Computed values

At the r2SCAN level, Y3La12Ca (P4/mmm) shows a formation energy from the elements of -0.01 eV per atom. According to r2SCAN, In2Pd2MgLi2 (R-3m) has a formation energy from the elements of -0.58 eV per atom. According to r2SCAN, BiNi2Te (Pbcm) has an average net Bader charge per Ni atom of -0.05 e, an average net Bader charge per Bi atom of 0.21 e and an average net Bader charge per Te atom of -0.12 e. According to r2SCAN, Cs3YP2O8 (P21) has a formation energy from the elements of -2.79 eV per atom. According to r2SCAN, VMg4N4 (P-1) has a shear modulus of 74.6 GPa, a tensile modulus of 189 GPa, a ν of 0.27, a crystallographic density Dx of 3.27 g/cm^3, a bulk modulus −V(∂P/∂V) of 134 GPa and a universal anisotropy of 0.58. At the r²SCAN+rVV10 level, Ba2SmUS6 (P21/c) shows a size of the spin moment μS per uranium atom with spin-orbit interaction, neglecting 4f moments of 1.12 Bohr magnetons. According to r2SCAN, Ga4Cu4La3 (Immm) has an average net Bader charge per La atom of 1.50 e, an average net Bader charge per Cu atom of -0.56 e and an average net Bader charge per Ga atom of -0.57 e. At the r2SCAN level, RuMnLaAs2 (I-4m2) shows an EFG tensor eigenvalue Vzz for As of -6.05 ×10²¹ V/m², a (Vxx − Vyy)/Vzz at the As site of 0.57, a magnitude of e²qQ/h at the As site of 45.5 MHz and a highest As NQR frequency of 24.0 MHz. At the r²SCAN+rVV10 level, Bi4Mg2ThBa2 (C2/m) shows a bulk modulus B0 of 40 GPa. At the r²SCAN+rVV10 level, CuPtSr2 (R3m) shows an absorptive part of the interband relative permittivity at 0.5 eV of 15, an absorptive part of the interband relative permittivity at 0.75 eV of 32, an absorptive part of the interband relative permittivity at 1 eV of 20, an absorptive part of the interband relative permittivity at 1.25 eV of 13, an absorptive part of the interband relative permittivity at 1.5 eV of 11 and an absorptive part of the interband relative permittivity at 2 eV of 5.9. At the r2SCAN level, Cu3RhCa2Ge4 (P-4m2) shows a bulk modulus B0 of 93 GPa. According to r2SCAN, ScHfFeCo (F-43m) has a net spin moment of 0.00 μB per atom. According to r2SCAN, MgSr2BaSi2O8 (P-3m1) has an EFG tensor eigenvalue Vzz for Si of -2.68 ×10²¹ V/m² and a (Vxx − Vyy)/Vzz at the Si site of 0.00. According to r2SCAN, W2ScAgO8 (C2/c) has a 2p orbital population per O atom (occupied states) of 4.9 and an occupied O 2p band center relative to the valence band maximum of -3.68 eV. According to r2SCAN, MoSrN3 (P1) has an electron effective mass of 1.20 m0. At the HSE06 level, V5KSe8 (Cm) shows a computed band gap of 0.86 eV.